Computed values

Si(100)-p(2×2) with tilted dimers and no adsorbates, reaction Hf(NEtMe)4 → Hf(NEtMe)3* + NEtMe* (dissociative adsorption), 1.18 nm² supercell / HSE06-D3(BJ)//r2SCAN+rVV10 (remark: not checked against measurements) / ΔE_ads before reaction (negative if bound) -4.40 eV / E(product, best site found) − E(separated reactants) -4.44 eV
α-cristobalite SiO2(101) with single silanols (one OH per surface Si) at 4.9 per nm², reaction Ge-O-H* + HfCl4 → Ge-O-HfCl3* + HCl (next cycle's ligand exchange; following O-H* + GeCl4 → O-GeCl3* + HCl and then O-GeCl3* + H2O → O-GeCl2(OH)* + HCl and then O-GeCl2(OH)* + H2O → O-GeCl(OH)2* + HCl and then O-GeCl(OH)2* + H2O → O-Ge(OH)3* + HCl; the grafted Ge is bonded to one O of the surface), 1.63 nm² supercell / RPBE//r2SCAN+rVV10 (remark: not checked against measurements) / ΔE_ads before reaction (negative if bound) -0.16 eV / ΔE_rxn from the separated reactants to the separated products 0.27 eV / reaction energy ΔE, separated reactants → separated products, at the most favorable site found 0.42 eV / reaction energy ΔE, separated reactants → adsorbed products (before desorption) 0.43 eV / desorption energy of the gaseous product -0.17 eV